DFT (PBEsol) predicts that the (10-10) Co2CuTi3 surface (space group No. 164) (7.2-Å-thick slab) has a surface energy per unit area of 2.31 J/m2.
r2SCAN meta-GGA predicts that the (11-20) AgPt2Sc4Zn surface (space group No. 166) (11.6-Å-thick slab) has a N(E) within ~0.2 eV of E_F of 0.661 states/eV per atom.
DFT (PBEsol) predicts that Au2In6Pd (space group No. 71) has a K_0 of 78 GPa.
r2SCAN meta-GGA predicts that the (101) InSe4Y8 surface (space group No. 87) (11.3-Å-thick slab) has a N(E) within ~0.2 eV of E_F of 0.695 states/eV per atom.